Calculated properties

Task: estimate the transition-state theory on rev-vdW-DF2//r²SCAN+rVV10 (no better than guessing on published processes) result for the initial uptake of tricarbonyl(2,3-dimethylbutadiene)ruthenium after the inhibitor aniline (100 Pa; a full layer wherever it stays) on uncovered Ru(0001) compared with a SiOCH surrogate, methylated amorphous SiO2 carrying 2.8 Si-bound CH3 and 1.4 OH per nm² (precursor partial pressure 10 Pa) (remark: this method missed its lab check on sticking probabilities; first steps on ideal surfaces, not a film's selectivity; one patch of a glass that a learned potential made; the slab may have a lower form; this approach missed its lab check on selectivity; uptake on Ru(0001) may be too high; uptake on SiOCH is rough).
Answer: decadic logarithm of the uptake rate ratio r(Ru(0001))/r(SiOCH) at 150 °C 14.3